First-principles data

Within PET-OMat-S (machine-learned potential), tetragonal V5MnFe4 in No. 123 is found to have a mean atomic volume of 11.9 Å³/atom.
Within mBEEF, orthorhombic WSi2 (tungsten silicide) in No. 62 is found to have a DOS near E_F (about ±0.4 eV) of 0.098 states/eV per atom.
1T-niobium(IV) selenide in No. 164 (+2.4% uniaxial strain along [11-20]) was studied in r2SCAN+rVV10, where its computed band gap E_g equals 0.00 eV. Experimentally, unstrained NbSe2 (trigonal prismatic polymorph) has a band gap of 0 eV (a metal, no gap).
AlGaPbBr6 in R3 (-0.5% uniaxial strain along [11-20]) was studied in r2SCAN+D3(BJ), where its hole effective mass m_h* harmonically averaged over directions equals 1.188 m0, its strain energy E_s equals 0.056 meV atom⁻¹ and its applied uniaxial stress (σ > 0 for tension) equals -0.069 GPa.
Within DFT-HSE06, rorisite (CaFCl) in P4/nmm (-1.2% biaxial strain in the (001) plane) is found to have a computed band gap E_g of 7.27 eV.
C32H26N2O4 in P-1 was studied in rVV10, where its Voigt–Reuss–Hill shear modulus equals 5.02 GPa, its isotropic Young's modulus in the Voigt–Reuss–Hill (VRH) scheme equals 13.65 GPa and its VRH Poisson's ratio equals 0.360.
K5LiSbAs in R3m was studied in PET-OMat-S (machine-learned potential), where its mean atomic volume equals 36.1 Å³/atom.
Within DFT-r2SCAN, tetragonal SrRhCuGe2 in No. 119 is found to have a DOS near E_F (about ±0.2 eV) of 0.548 states/eV per atom.
orthorhombic SO2 (sulfurous anhydride) in No. 41 (+1.6% uniaxial strain along [100]) was studied in TASK, where its computed band gap E_g equals 3.55 eV.
monoclinic KIn2GaI4 in No. 10 was studied in PET-OMat-S (machine-learned potential) (remark: without LO-TO splitting), where its highest optical phonon frequency at Γ equals 111 1/cm.
tetragonal Ca2HfO4 in No. 139 was studied in DFT-r2SCAN, where its electron band mass equals 0.52 m0.
Within DFT-HSE06, Sn3O4 in Pbam is found to have a computed min. direct gap of 1.718 eV.
Within DFT-HSE06, tetragonal Hf3VCo4 in No. 123 (-1% biaxial strain in the (001) plane) is found to have a DOS near E_F (about ±0.2 eV) of 0.294 states/eV per atom, a spin polarization near E_F of 47.73 % and a maximum spin magnetic moment on a single atom of 1.680 Bohr magnetons.
Within DFT (LDA), orthorhombic W3Nb3Pt2 in No. 25 is found to have a mean atomic volume of 15.9 Å³/atom.
Within vdW-DF2, TaNbCo4 in F-43m is found to have a DOS near E_F (about ±0.2 eV) of 1.721 states/eV per atom.
cubic Cr6IrRh in No. 200 (+2% biaxial strain in the (001) plane, other dimensions held) was studied in DFT-r2SCAN, where its average nearest-neighbour interatomic distance equals 2.370 Å, its shortest Ir–X distance (X in the first shell) equals 2.586 Å and its longest Ir bond length in the first coordination shell equals 2.608 Å.